Calculations on the (100) face of Nb3CN2 (space group C2/m, no. 12) (14.1 Å thick film) with DFT-PBEsol yield a work function Φ of 3.88 eV.
With PBE+D3(BJ), we obtain for Sb substituting for Se (Sb_{Se}) (site 1 of 3) in Pt2SSe3 (space group P3m1, no. 156) (on 1 of 12 sublattice sites) (remark: doubtful: the average over energy may be far from the value at the Fermi level itself, and can even change the other way) an average DOS within approximately ±0.4 eV of the Fermi level of 0.263 states/eV per atom.
With PET-OMat-S (machine-learned potential), we obtain for the (010) face of GeSi2C2Sn (space group Cm, no. 8) (5.2 Å thick film) a surface energy per unit area of 1.27 J m⁻².
With DFT-PBEsol, we obtain for the (110) face of rock-salt barium monoselenide (6.9 Å thick film) a CBM depth below vacuum of 2.49 eV. Experiment gives BaSe (cubic, Fm-3m) an electron affinity of 0.95 eV (298 K).
Calculations on the (11-20) face of vanadium aluminium carbide MAX phase (space group P63/mmc, no. 194) (4.3 Å thick film) with DFT (r2SCAN) (remark: doubtful: it includes the strain energy of another functional's geometry) yield a surface energy per unit area of 2.80 J m⁻².
With LAK, we obtain for KAg3Se2 (space group C2/m, no. 12) a ΔEf of -0.53 eV atom⁻¹.
With DFT (r2SCAN), we obtain for Zr2TiNb3 (space group P-6m2, no. 187) an average DOS within approximately ±0.4 eV of the Fermi level of 1.247 states/eV per atom.
Calculations on Pd substituting for Ni (Pd_{Ni}) (site 1 of 2) in PtNi3Si8 (space group P4/mmm, no. 123) (on 1 of 6 sublattice sites) with BLYP yield an average DOS within approximately ±0.4 eV of the Fermi level of 0.302 states/eV per atom.
With DFT-PBE, we obtain for neutral antisite Si on the Sn sublattice (Si_{Sn}) in Mg2SnSiN4 (space group I-4, no. 82) (32 atoms per supercell, pure elements as reference) (remark: doubtful: it includes the strain energy of another functional's geometry) a ΔEf of -2.96 eV.
Calculations on Mn2CuSn (space group Ama2, no. 40) with DFT (LDA) yield an average DOS within approximately ±0.2 eV of the Fermi level of 0.909 states/eV per atom, a spin polarisation in the vicinity of the Fermi level of 11.17 % and a largest atomic spin magnetic moment of 2.334 Bohr magnetons.
Calculations on a neutral vacant W site (Vac_{W}) in Rb2WCl6 (space group Fm-3m, no. 225) (supercell of 36 atoms) with DFT-PBE (remark: doubtful) yield an average DOS within approximately ±0.4 eV of the Fermi level of 0.495 states/eV per atom.
Calculations on an ultrathin sheet of PdPtCl4 with DFT-PBEsol yield a ΔEf of -0.47 eV atom⁻¹.